According to DFT (r2SCAN), La$_{2}$RhCu$_{3}$Ge$_{4}$ (P-4m2, No. 115) has an imaginary part of the interband dielectric function at 3 eV of 9.6 and an imaginary part of the interband dielectric function at 5 eV of 8.3.